Computed values

| Formula | Space group | System | measured | Theory | Remark | Result |
|---|---|---|---|---|---|---|
| GeBi$_4$Te$_7$ | #164 | - | - | DFT (LDA) | - | lowest zone-center optical phonon frequency (negative if imaginary) 19.06 cm-1 |
| NaSr2LaS4 | P2/m | - | - | PBEsol+D3 | - | calculated VBM–CBM gap 1.47 eV |
| Si5C3Ge2 | I-4m2 | -1.6% biaxial strain in the (001) plane | - | DFT-PBEsol | without LO-TO splitting | highest-frequency Γ mode without LO–TO splitting 738 cm-1 |
| LaPd2Al | R-3m | - | - | DFT-r2SCAN | without LO-TO splitting | highest-frequency Γ mode without LO–TO splitting 288 cm-1 |
| magnesium zinc tin oxide MgZnSn$_2$O$_6$ | #146 | - | - | DFT-HSE06 | - | lowest zone-center optical phonon frequency (negative if imaginary) 126.5 cm-1 |
| MgZnGeO$_4$ | #74 | - | - | r2SCAN+rVV10 | - | calculated lowest direct band-gap energy E$_{dir}$ 2.955 eV |
| Al-Hf-Zn compound AlHfZn | #107 | - | - | DFT-PBEsol | - | cell volume per atom 16.7 Å3/atom |
| Heusler CrFe$_2$Ga | #225 | - | saturation moment per atom = 0.65 μB (L2_1) | AM05 | - | magnetic moment per atom 0.25 Bohr magnetons per atom |
| Lu$_4$S$_4$TeSe | #12 | - | - | HISS+SOC | - | cell volume per atom 27.1 Å3/atom |
| CsCa2TaO5 | Immm | - | - | DFT-PBEsol | without LO-TO splitting | highest-frequency Γ mode without LO–TO splitting 715 cm-1 |
| ordered Mg$_{0.75}$Zn$_{0.25}$S | #166 | - | - | DFT-PBEsol | - | cell volume per atom 17.0 Å3/atom |
| Y-Ir-In-Ga compound YIrInGa$_4$ | #123 | - | - | DFT-r2SCAN | - | cell volume per atom 19.0 Å3/atom |
| In3Al2P3As2 | R3m | - | - | r2SCAN-L | - | calculated lowest direct band-gap energy E$_{dir}$ 0.926 eV |
| Hg$_3$Zn$_5$S$_5$Se$_3$ | #156 | +2.4% biaxial strain in the (0001) plane, other dimensions held | - | r2SCAN+rVV10 | - | strain energy 11.11 meV/atom; average in-plane stress (tensile positive) 3.112 GPa |
| Al$_6$PAs$_3$Sb$_2$ | #156 | - | - | PET-OMat-S (machine-learned potential) | - | E$_{form}$ -0.34 eV/atom |
| Sc2S3 | Fddd | - | band gap = 2.8 eV | DFT-HSE06 | - | calculated lowest direct band-gap energy E$_{dir}$ 2.024 eV |